First-principles data

Hf2PtSe6 in P-3m1 / MS0 / computed minimum vertical band gap: 1.199 eV
GeSi7 in Cm, -0.8% biaxial strain in the (001) plane / r²SCAN / volume per atom: 20.2 Å^3/atom
SnS$_2$ in No. 166, +1.5% uniaxial strain along [1-100] / HSE06+D3(BJ) / computed minimum vertical band gap: 2.508 eV / strain energy per atom: 1.953 meV per atom / applied uniaxial stress (σ > 0 for tension): 1.911 GPa; vs observed: unstrained SnS2 (CdI2 type, P-3m1): smallest direct gap = 2.88 eV (single crystal, forbidden direct transitions, optical absorption)
AgAl in No. 51 / PBEsol / D(E) averaged from about 0.2 eV below to about 0.2 eV above E$_F$: 0.196 states/eV per atom / Fermi-surface average of v$_F$: 9.072 10⁵ m/s / Drude ħω_p (rms average over x, y and z): 6.149 eV / direction-averaged resistivity scaling figure of merit (ρ$_{0λ}$): 14.97 10⁻¹⁶ Ω m²
AgIn$_2$Au in No. 107 / optB88-vdW / D(E) averaged from about 0.2 eV below to about 0.2 eV above E$_F$: 0.318 states/eV per atom / Fermi-surface average of v$_F$: 10.05 10⁵ m/s
half-Heusler HfCoBi / N12 / lowest zone-center optical phonon frequency (negative if imaginary): 152.1 cm^-1 / orientationally averaged electronic relative permittivity ε$_r$,∞: 20.80 / static refractive index n(0) averaged over directions: 4.561 / refractive index difference n$_e$ − n$_o$: 0.000
AlTe in No. 12 / HSE06+D3(BJ) / volume per atom: 29.5 Å^3/atom
Pt$_2$AgZn in No. 123 / PET-OMat-S (machine-learned potential) / lowest zone-center optical phonon frequency (negative if imaginary): 67.89 cm^-1
CaAl$_2$B$_2$O$_7$ in No. 155, at 4 GPa / r²SCAN+D4 / lowest zone-center optical phonon frequency (negative if imaginary): -62.95 cm^-1 / orientationally averaged electronic relative permittivity ε$_r$,∞: 2.415 / static refractive index n(0) averaged over directions: 1.554 / refractive index difference n$_e$ − n$_o$: -0.070
K$_2$NaN$_9$ in No. 12 / PET-OMat-S (machine-learned potential) / bulk modulus K: 19 GPa
ZrIrSb in F-43m / HSE06 / ΔH$_f$: -1.24 eV/atom
HfBi$_2$ in No. 129 / PBEsol / D(E) averaged from about 0.2 eV below to about 0.2 eV above E$_F$: 0.398 states/eV per atom
Hf$_2$Sn$_2$Se$_5$S$_3$ in No. 8 / rev-vdW-DF2 / ΔH$_f$: -0.95 eV/atom
Ag$_4$SnSb in No. 123, +1.5% biaxial strain in the (110) plane / PBEsol+SOC / D(E) averaged from about 0.2 eV below to about 0.2 eV above E$_F$: 0.341 states/eV per atom
Lu$_2$C$_3$N$_6$ in No. 167, +0.8% uniaxial strain along [1-100] / PBEsol / low-frequency dielectric constant: 8.8
InGa3N2As2 in P3m1 / HSE06 (remark: without LO-TO splitting) / highest optical phonon frequency at Γ: 630 cm^-1
CuAgSn$_2$N$_2$O$_2$ in No. 6 / HSE06 / volume per atom: 17.5 Å^3/atom
Sb$_2$ScAlO$_6$ in No. 160, +0.75% shear strain between [1-100] and [0001] / rev-vdW-DF2 / computed band gap E$_g$: 3.25 eV
CaZnIn in No. 139 / WC / D(E) averaged from about 0.2 eV below to about 0.2 eV above E$_F$: 0.486 states/eV per atom
Ba$_2$LiO$_3$ in No. 71 / GAM / volume per atom: 18.3 Å^3/atom
AgCuHgSiSe$_4$ in No. 82 / PBEsol / volume per atom: 23.5 Å^3/atom
In2Ga2PSb3 in P3m1, +1.6% uniaxial strain along [0001] / PBEsol / strain energy per atom: 2.173 meV per atom / applied uniaxial stress (σ > 0 for tension): 1.476 GPa
Sr$_3$GeO$_5$ in No. 215, at 5 GPa / HSE06 / computed band gap E$_g$: 3.98 eV
BAl$_3$N$_3$Sb in No. 156 / rVV10 / volume per atom: 14.0 Å^3/atom